Computed values

ReSi (P213) was studied in r²SCAN, where its magnetic moment equals 0.00 μB per atom.
Within PBE, orthorhombic TiNiSi (Pnma) is found to have a magnetic moment of 0.00 μB per atom.